Calculated properties

When an adatom of F on free-standing puckered monolayer SnSe is calculated with HSE06 (remark: such sites, shapes and spins missed their lab check), the height of the F atom above the outermost atomic plane (q = 0) is 1.91 angstrom, the QB(F) at q = 0 is -0.75 e, the total magnetic moment (spin only) in charge state -1 is 0.0 μ_B, the d_min(F–Sn) in charge state -1 is 1.99 angstrom, the height of the F atom above the outermost atomic plane (q = -1) is 2.38 angstrom and the QB(F) at q = -1 is -0.79 e.